Simulation summary

[DFT (LDA)] TiZrTe4 (P2/m, monoclinic), sheet, 1L nanosheet: cleavage energy Ecl = 0.32 J/m²